Computed values

DFT (r2SCAN) run on substitutional Cl on the O site in amorphous Ga-Zn-O (Ga:Zn = 2:1), at an O site with original Ga–O bond lengths of 1.84, 1.86 and 1.87 Å, EF at the CBM, referenced to ½Cl2 and ½O2 (remark: a learned potential made the glass; not checked against measurements; one site in one model) finished: E_form, charge state +1 = 3.26 eV
r2SCAN+rVV10 run on antipolar orthorhombic (Pbca) ZrO2 with Co on 9.38% of the cation sites and compensating vacancies on 4.69% of the O sites, stress-free, one quasi-random Zr29Co3O61 cell (remark: not checked against measurements) finished: relative energy with respect to the ferroelectric Pca2_1 phase = -17.5 meV per formula unit
CCSD(T)//ωB97X-D3(BJ) run on dissociation of gaseous C2HCl3 into CCl2 and CHCl, parent molecule: trichloroethylene (remark: not checked against measurements; a ground state's spin is unsure; spin-contaminated) finished: D_0 = 5.74 eV
r2SCAN+rVV10 run on Mo(CO)6 on an a-SiO2 surface with an OH density of 4.1 nm⁻², associative (non-dissociative) adsorption at 0.69 nm⁻² (remark: one small patch, and a learned potential made the glass; the surface is metastable, as it has a lower form) finished: Q_Bader(adsorbate), net = 0.00 e, ΔE_vac on adsorption = 0.09 eV